DFT results

| formula | symmetry | system | theory | remark | result |
|---|---|---|---|---|---|
| Ba2HfZrO6 | P4/mmm, no. 123 | ε = -1.5% along [110], all other strain components zero | SevenNet-0 (machine-learned potential) | - | ΔE vs. the undeformed cell 3.034 meV/atom; uniaxial tensile stress (negative in compression) -4.347 GPa |
| Ba2YCu3O8 | P4/mmm | +0.75% biaxial strain in the (100) plane | PET-OMat-S (machine-learned potential) | - | ΔE vs. the undeformed cell 0.701 meV/atom; average in-plane stress (σ_xx + σ_yy)/2 (tensile > 0) 1.193 GPa |
| zinc-blende CdTe | F-43m | -2.4% biaxial strain in the (001) plane | DFT (PBE) | - | ΔE vs. the undeformed cell 5.524 meV/atom; average in-plane stress (σ_xx + σ_yy)/2 (tensile > 0) -0.966 GPa |
| GeSi2O6 | C222, no. 21 | uniaxially strained by +0.5% along [010] | rigid-ion Morse (force field) | - | ΔE vs. the undeformed cell 0.126 meV/atom; uniaxial tensile stress (negative in compression) 0.538 GPa |
| BaSrTi2O6 | Amm2, no. 38 | uniaxially strained by +1.5% along [001] | DFT (PBE) | - | ΔE vs. the undeformed cell 0.180 meV/atom; uniaxial tensile stress (negative in compression) 0.469 GPa |
| ordered Ga0.5Al0.5Sb | P3m1, no. 156 | (11-20) plane strained biaxially by +2%, remaining dimensions unchanged | DFT (PBEsol) | - | ΔE vs. the undeformed cell 8.601 meV/atom; average in-plane stress (σ_xx + σ_yy)/2 (tensile > 0) 2.317 GPa |
| Al2CS | R3m, no. 160 | uniaxially strained by +0.5% along [1-100] | DFT (PBEsol) | - | ΔE vs. the undeformed cell 0.225 meV/atom; uniaxial tensile stress (negative in compression) 0.946 GPa |
| Li3AgCl3Br | I4mm, no. 107 | uniaxially strained by +1% along [110] | DFT (PBE) | - | ΔE vs. the undeformed cell 0.221 meV/atom; uniaxial tensile stress (negative in compression) 0.341 GPa |
| HfTiRu2O8 | P2/m, no. 10 | ε = +2.4% along [100], all other strain components zero | DFT (PBEsol) | - | ΔE vs. the undeformed cell 5.081 meV/atom; uniaxial tensile stress (negative in compression) 6.649 GPa |
| ordered Ge0.125Si0.875 | R3m, no. 160 | (0001) plane strained biaxially by +2%, remaining dimensions unchanged | Tersoff (force field) | - | ΔE vs. the undeformed cell 11.44 meV/atom; average in-plane stress (σ_xx + σ_yy)/2 (tensile > 0) 4.329 GPa |
| ordered Ge1.5Si1.5N4 | C2, no. 5 | (001)-plane biaxial strain: +1.5% | DFT (PBEsol) | - | ΔE vs. the undeformed cell 6.689 meV/atom; average in-plane stress (σ_xx + σ_yy)/2 (tensile > 0) 6.899 GPa |
| AlGa3B4N4P4 | P-6m2, no. 187 | (0001)-plane biaxial strain: +2% | PBE+D3(BJ) | - | ΔE vs. the undeformed cell 19.84 meV/atom; average in-plane stress (σ_xx + σ_yy)/2 (tensile > 0) 10.43 GPa |
| rutile HfO2 | P4_2/mnm, no. 136 | uniaxially strained by +3% along [110] | DFT (PBEsol) | - | ΔE vs. the undeformed cell 13.21 meV/atom; uniaxial tensile stress (negative in compression) 11.04 GPa |
| Sn4Ge9Si3 | Cm | -1% biaxial strain in the (100) plane | MACE-MPA-0 (machine-learned potential) | - | ΔE vs. the undeformed cell 1.939 meV/atom; average in-plane stress (σ_xx + σ_yy)/2 (tensile > 0) -1.238 GPa |
| Ga3As2Sb | P3m1 | +2% biaxial strain in the (0001) plane | PET-MAD-S 1.6 (machine-learned potential) | - | ΔE vs. the undeformed cell 7.939 meV/atom; average in-plane stress (σ_xx + σ_yy)/2 (tensile > 0) 2.476 GPa |
| Pb2SbVO6 | Amm2, no. 38 | (100)-plane biaxial strain: +2.25% | DFT (PBE) | - | ΔE vs. the undeformed cell 2.641 meV/atom; average in-plane stress (σ_xx + σ_yy)/2 (tensile > 0) 0.961 GPa |
| quartz (SiO2) | P3_221, no. 154 | uniaxially strained by -3.6% along [0001] | SevenNet-l3i5+D3(BJ) (machine-learned potential) | - | ΔE vs. the undeformed cell 5.290 meV/atom; uniaxial tensile stress (negative in compression) -3.736 GPa |
| Zr2MoRu3Si3 | Amm2, no. 38 | uniaxially strained by -2% along [100] | PET-OMat-S (machine-learned potential) | - | ΔE vs. the undeformed cell 2.337 meV/atom; uniaxial tensile stress (negative in compression) -2.433 GPa |
| alpha-GaPO4 | P3_121, no. 152 | (0001)-plane biaxial strain: -1.5% | SevenNet-0+D3(BJ) (machine-learned potential) | - | ΔE vs. the undeformed cell 1.327 meV/atom; average in-plane stress (σ_xx + σ_yy)/2 (tensile > 0) -1.126 GPa |
| Ag5In4Sn | Cm, no. 8 | (010)-plane biaxial strain: +1% | DFT (r2SCAN) | doubtful | ΔE vs. the undeformed cell 0.976 meV/atom |
| Na2SrGeS4 | I-42m, no. 121 | uniaxially strained by -3% along [001] | MACE-MPA-0 (machine-learned potential) | - | ΔE vs. the undeformed cell 3.608 meV/atom; uniaxial tensile stress (negative in compression) -1.612 GPa |
| ordered W0.5Mo0.5Te2 | P-6m2, no. 187 | (0001)-plane biaxial strain: -1.6% | rev-vdW-DF2 | doubtful | ΔE vs. the undeformed cell 6.521 meV/atom |
| WMoO6 | Amm2 | -1.5% uniaxial strain along [010] | PET-OMat-S (machine-learned potential) | - | ΔE vs. the undeformed cell 1.620 meV/atom; uniaxial tensile stress (negative in compression) -2.424 GPa |
| ScInO3 | R3c, no. 161 | (10-10)-plane biaxial strain: -0.5% | RPBE | - | ΔE vs. the undeformed cell 0.439 meV/atom; average in-plane stress (σ_xx + σ_yy)/2 (tensile > 0) -1.107 GPa |
| TiWGe | P-62m | +1% biaxial strain in the (11-20) plane, other dimensions held | MACE-MPA-0 (machine-learned potential) | - | ΔE vs. the undeformed cell 4.108 meV/atom; average in-plane stress (σ_xx + σ_yy)/2 (tensile > 0) 4.050 GPa |
| Sr3HfTi2O9 | P4/mmm | +2% biaxial strain in the (001) plane | DFT (PBE) | - | ΔE vs. the undeformed cell 10.65 meV/atom; average in-plane stress (σ_xx + σ_yy)/2 (tensile > 0) 6.463 GPa |
| TiSi2C3 | P3m1, no. 156 | (0001)-plane biaxial strain: -4.5% | PET-OMat-S (machine-learned potential) | - | ΔE vs. the undeformed cell 68.48 meV/atom; average in-plane stress (σ_xx + σ_yy)/2 (tensile > 0) -23.18 GPa |
| ordered W0.5Mo0.5N | P6_3/mmc, no. 194 | (0001)-plane biaxial strain: +1.5% | PET-OMat-S (machine-learned potential) | - | ΔE vs. the undeformed cell 10.32 meV/atom; average in-plane stress (σ_xx + σ_yy)/2 (tensile > 0) 10.56 GPa |
| Zr4V4W3Re | C2/m, no. 12 | ε = +2% along [100], all other strain components zero | PET-OMat-S (machine-learned potential) | - | ΔE vs. the undeformed cell 4.598 meV/atom; uniaxial tensile stress (negative in compression) 4.191 GPa |
| HfPtSe4 | P2/m | -3% biaxial strain in the (100) plane | rev-vdW-DF2 | - | ΔE vs. the undeformed cell 16.06 meV/atom; average in-plane stress (σ_xx + σ_yy)/2 (tensile > 0) -3.574 GPa |
| Pt4CuAl10 | I4/mmm | +2.4% uniaxial strain along [110], other dimensions held | SevenNet-l3i5 (machine-learned potential) | - | ΔE vs. the undeformed cell 3.726 meV/atom; uniaxial tensile stress (negative in compression) 2.813 GPa |
| Pt3Pd5 | Cmm2, no. 35 | (001) plane strained biaxially by +2%, remaining dimensions unchanged | EAM (force field) | - | ΔE vs. the undeformed cell 19.06 meV/atom; average in-plane stress (σ_xx + σ_yy)/2 (tensile > 0) 9.647 GPa |